Calculations on Ni₂AuIn (P4/mmm, no. 123) with HSE06 (remark: doubtful) yield a mean Fermi velocity of 5.615 10⁵ m/s.
With r2SCAN, we obtain for RhPtZnSn (Pmmm) (remark: doubtful) a mean Fermi velocity of 9.084 10⁵ m/s.
With HSE03, we obtain for platinum digermanide (Fm3̄m, no. 225) (using the PtSn₂ cell parameters) (remark: doubtful) a mean Fermi velocity of 8.442 10⁵ m/s.
Calculations on NiAs-type scandium monotelluride (P6₃/mmc, no. 194) (+1% strain applied along the [11̄00] axis) with v2-sregTM (remark: doubtful) yield a mean Fermi velocity of 2.847 10⁵ m/s.
With HSE06, we obtain for WV (Fd3̄m, no. 227) (remark: doubtful) a mean Fermi velocity of 5.910 10⁵ m/s.
Calculations on AuSnBi (F-43m) with TM yield a mean Fermi velocity of 7.365 10⁵ m/s.
With MS2, we obtain for TaAu₂Cu (P4mm, no. 99) (remark: doubtful) a mean Fermi velocity of 4.724 10⁵ m/s.
With rSCAN, we obtain for Ba₂ZnAu (P3m1, no. 156) (remark: doubtful) a mean Fermi velocity of 2.434 10⁵ m/s.
Calculations on ZrAl2 (P6/mmm) with r2SCAN (remark: doubtful) yield a mean Fermi velocity of 6.856 10⁵ m/s.
With r2SCAN, we obtain for Ti₃Pd (I4/mmm, no. 139) a mean Fermi velocity of 1.972 10⁵ m/s, a Drude plasma energy (mean over directions) of 3.989 eV, a Drude plasma energy (in the basal plane) of 4.522 eV, a Drude plasma energy (along c) of 2.617 eV, a resistivity times mean free path, ρλ (mean over directions) of 10.30 10⁻¹⁶ Ω m² and a resistivity times mean free path, ρλ (in the basal plane) of 8.488 10⁻¹⁶ Ω m².
With r2SCAN, we obtain for AgSn (Cmcm, no. 63) (remark: doubtful) a mean Fermi velocity of 10.25 10⁵ m/s.
With r2SCAN+rVV10, we obtain for InAs (P4/nmm) a mean Fermi velocity of 3.985 10⁵ m/s.
Calculations on PtZn₂ (I4/mmm, no. 139) (using the PtAu₂ cell parameters) with AM05 (remark: doubtful) yield a mean Fermi velocity of 8.224 10⁵ m/s.
Calculations on MgGa₂Ge (P4/mmm, no. 123) with WC (remark: doubtful) yield a mean Fermi velocity of 9.141 10⁵ m/s.
Calculations on BaSrAu₂ (P4/mmm, no. 123) with HSE06 (remark: doubtful) yield a mean Fermi velocity of 5.964 10⁵ m/s.
With optB88-vdW, we obtain for PdSnBi₂ (Cmmm, no. 65) (using the PdSnSb₂ cell parameters) (remark: doubtful) a mean Fermi velocity of 8.445 10⁵ m/s.
With vdW-DF2, we obtain for WMoCo2 (Cmmm) (remark: doubtful) a mean Fermi velocity of 3.992 10⁵ m/s.
Calculations on MgAu₂Sn (P4/mmm, no. 123) with r2SCAN (remark: doubtful) yield a mean Fermi velocity of 12.28 10⁵ m/s.
With HSE12+SOC, we obtain for BaSrAgZn (R3m, no. 160) (remark: doubtful) a mean Fermi velocity of 5.121 10⁵ m/s.
With LDA, we obtain for TeS (P6₃/mmc, no. 194) (remark: doubtful) a mean Fermi velocity of 6.419 10⁵ m/s.
With HSE06, we obtain for PtPd₂Cd (P4/mmm, no. 123) (remark: doubtful) a mean Fermi velocity of 6.591 10⁵ m/s.
Calculations on Y₂AuIn (P4/mmm, no. 123) with r2SCAN (remark: doubtful) yield a mean Fermi velocity of 5.133 10⁵ m/s.
Calculations on ZrIr₂Li (P4/mmm, no. 123) (using the ZrIr₂Zn cell parameters) with r2SCAN (remark: doubtful) yield a mean Fermi velocity of 4.600 10⁵ m/s.
With r2SCAN-L, we obtain for Sr₂MgAl (P4mm, no. 99) a mean Fermi velocity of 4.052 10⁵ m/s.
With HSE06, we obtain for HfCu₂Zn (P4/mmm, no. 123) (using the HfIr₂Zn cell parameters) (remark: doubtful) a mean Fermi velocity of 4.152 10⁵ m/s.
With vdW-DF2, we obtain for Pd₃In (Pm3̄m, no. 221) (remark: doubtful) a mean Fermi velocity of 3.058 10⁵ m/s.
With r2SCAN+rVV10, we obtain for Y₂InAl (Amm2, no. 38) (using the Y₂InSn cell parameters) (remark: doubtful) a mean Fermi velocity of 2.937 10⁵ m/s.
Calculations on AgAuSn₂ (P4/mmm, no. 123) (using the AgInSn₂ cell parameters) with r2SCAN (remark: doubtful) yield a mean Fermi velocity of 8.281 10⁵ m/s.
Calculations on MgZr₃ (I4/mmm, no. 139) (biaxially strained by -0.75% in the (001) plane) with LDA yield a mean Fermi velocity of 2.622 10⁵ m/s.
With LDA, we obtain for Zr₃Te (Pm3̄m, no. 221) (remark: doubtful) a mean Fermi velocity of 3.668 10⁵ m/s.
Calculations on ScRhNiZn (F4̄3m, no. 216) with WC yield a mean Fermi velocity of 3.438 10⁵ m/s.
With HSE06, we obtain for MgCd₃ (I4/mmm, no. 139) (remark: doubtful) a mean Fermi velocity of 13.79 10⁵ m/s.